DFT results

According to r2SCAN meta-GGA, the (101) facet of La3Zn2 intermetallic (I4/mmm) (film thickness 11.0 Å) has an electron work function of 3.16 eV.
According to SevenNet-0 (machine-learned potential), a neutral silicon-on-boron antisite defect (SiB) in LaMn2BSi2 (P4/mmm) (24-atom supercell, referenced to the pure elements) has a ΔEf of 1.90 eV.
According to r2SCAN meta-GGA, a substitutional tin impurity at the cadmium site (SnCd) in chalcopyrite CdSiAs2 (I-42d) (1 of 8 replaced) has an a-axis length of 5.990 Å, a lattice parameter c of 10.84 Å, an average of the 4 shortest interatomic distances from the doping site of 2.766 Å and a volume change per atom of 1.552 %.
At the vdW-DF3-opt2 level, Pd5Cu4 intermetallic (I4/mmm) shows an electronic DOS in a window of about ±0.2 eV centered on the Fermi energy of 0.789 states/eV per atom.
According to HSE06 hybrid DFT, the (110) surface of Ti4RuFe3 (P4/mmm) (4.2 Å film) has a calculated band-gap energy of 0.00 eV.
According to GGA-PBEsol, a (110) film of La8Zn (about 8 Å thick ({100} on the underlying cubic axes)) has an electronic DOS in a window of about ±0.2 eV centered on the Fermi energy of 1.576 states/eV per atom.
At the r2SCAN meta-GGA level, a neutral vacant calcium site (VCa) (next to 10 Ca and 2 Mg) in Ca5Mg intermetallic (P-62m) (36-atom simulation cell) shows an average displacement of first-nearest-neighbor atoms away from the defect site of -0.035 Å and a largest atomic shift in the host crystal of 0.283 Å.
At the HSE06 hybrid DFT level, the (010) surface of AgCdAlTe3 (Cm) (11.1 Å film) shows a calculated Eg (direct) of 2.359 eV.
At the HSE06+D3 level, an isolated sheet of mercury selenide HgSe (Pnma) (2-layer) shows an avg. NN distance rNN of 2.563 Å, a separation of the outermost nuclei along the surface normal of 7.131 Å and a mean interlayer spacing ⟨d⟩ of 4.445 Å.
At the GGA-PBEsol level, a (010)-oriented Yb2OS2 surface (P2_1/c) (film thickness 10.0 Å) (remark: 4f levels left out) shows an electron affinity (EA) of 3.52 eV.
According to r2SCAN meta-GGA, a neutral Pb-on-Se antisite in Pb7S2Se2Te3 (P-1) (28-atom cell, from the pure elements) has a ΔEf of 2.94 eV.
At the r2SCAN meta-GGA level, a (111)-oriented AuCu3-type YbSn3 surface (film thickness 8.0 Å) (remark: 4f levels left out) shows a calculated band-gap energy of 0.00 eV.
At the r2SCAN meta-GGA level, Mn2Fe5Co (P3m1) shows a cell volume per atom of 10.0 Å³/atom.
At the GGA-PBEsol level, a substitutional nitrogen impurity at the carbon site (NC) in Ti2AlC MAX phase (1 of 8 replaced) shows an electronic DOS in a window of about ±0.4 eV centered on the Fermi energy of 0.388 states/eV per atom.
According to GGA-PBEsol, a neutral indium-on-calcium antisite defect (InCa) in Ca2Cu3InGa4 intermetallic (P-4m2) (30-atom simulation cell) has an electronic DOS in a window of about ±0.4 eV centered on the Fermi energy of 0.407 states/eV per atom.
According to vdW-DF, a substitutional platinum impurity at the iridium site (PtIr) in Hf2IrAl3 intermetallic (P6_3/mmc) (1 of 6 replaced) has an electronic DOS in a window of about ±0.4 eV centered on the Fermi energy of 0.811 states/eV per atom.
According to DFT-LDA, the (10-10) facet of Fe7Co2 intermetallic (P-3m1) (film thickness 3.4 Å) (remark: doubtful: it includes the strain energy of another functional's geometry) has a specific surface energy of 3.89 J/m².
At the GGA-PBEsol level, the (001) facet of Mg8AuAl2 intermetallic (Immm) (film thickness 14.3 Å) (remark: doubtful) shows an electronic DOS in a window of about ±0.2 eV centered on the Fermi energy of 0.395 states/eV per atom.
According to WC, the (001) surface of Tl2ZnF4 (I4/mmm) (20.7 Å film) (remark: doubtful: it includes the strain energy of another functional's geometry) has a specific surface energy of 0.08 J/m².
According to r2SCAN meta-GGA, the magnesium mercury selenide MgHg2Se3 (Cm) has a Debye characteristic temperature from elastic data of 165.6 K.
According to HISS, the calcium manganese nitride Ca3MnN4 (Pmn2_1) has a maximum atom-resolved spin moment of 1.145 Bohr magnetons.
According to GGA-PBEsol, a neutral Ru-on-Co antisite (site 2 of 2) in RuCo3Si4 (P4/mmm) (32-atom cell) has an average displacement of first-nearest-neighbor atoms away from the defect site of 0.068 Å and a largest atomic shift in the host crystal of 0.103 Å.
At the r2SCAN meta-GGA level, the (100) facet of VPd7 intermetallic (I4/mmm) (film thickness 7.7 Å) shows a specific surface energy of 1.80 J/m².
At the r2SCAN meta-GGA level, CdZn3Te4 (P1) shows an a-axis length of 4.392 Å, a b-axis length of 7.623 Å and a lattice parameter c of 7.636 Å.
According to r2SCAN meta-GGA, the magnesium gallium hafnium oxide MgGa2HfO6 (R3) (remark: doubtful) has a mh* (harmonic average over directions) of 2.272 mₑ.
At the r2SCAN+SOC level, the (100) facet of Ba2SnBi2 intermetallic (P4/mbm) (film thickness 12.6 Å) shows a calculated band-gap energy of 0.00 eV.
At the r2SCAN meta-GGA level, Ca substituting for Sr (site 1 of 2) in Sr2CuGa (R3m) (1 in 14) shows an electronic DOS in a window of about ±0.4 eV centered on the Fermi energy of 0.740 states/eV per atom.
According to PET-OMAD-S (machine-learned potential), the (101) surface of YGa6 (P4/nbm) (4.6 Å film) has a specific surface energy of 0.87 J/m².
At the r2SCAN meta-GGA level, WCrCo2 intermetallic (P4/mmm) shows an a-axis length of 3.598 Å and a lattice parameter c of 3.616 Å.
At the HISS level, the (100) surface of MgTiO3 (P-1) (20.1 Å film) shows an electron affinity (EA) of 1.16 eV.
At the GGA-PBEsol level, a substitutional vanadium impurity at the tellurium site in Sc2MnTeO8 (Cmmm) (1 of 4 replaced) shows a calculated largest spacing between adjacent energy levels near the Fermi level of 0.270 eV and a calculated gap between the highest occupied and lowest unoccupied levels of 0.000 eV.
At the DD-r2SCANH level, a neutral lithium-on-zinc antisite defect (LiZn) in lithium zinc gallium oxide LiZn2GaO4 (I-42m) (32-atom simulation cell) shows a calculated gap between the highest occupied and lowest unoccupied levels of 0.000 eV, a net spin magnetisation per cell of 1 Bohr magnetons and a maximum atom-resolved spin moment of 0.218 Bohr magnetons.